Simulation summary

We ran DFT-r2SCAN on an O atom (bonded to 2 In and 1 Zn; 3.42 Å from the defect) at an O vacancy (charge 0; the missing O was bonded to 2 In and 2 Zn; nearest metals Zn at 1.6 Å, In at 1.9 Å, In at 2.4 Å, Zn at 2.6 Å and Ga at 3.3 Å) in a-In–Ga–Zn–O with cation ratio In:Ga:Zn = 1:1:2 (remark: not checked against measurements; a learned potential made the glass; with the core hole its sign may differ) and found that its O 1s BE shift (initial state only) vs. mean O BE of the defect-free film is -0.19 eV and its initial-state O 1s core-level shift (CLS) from the same atom's binding energy in the pristine structure is 0.07 eV.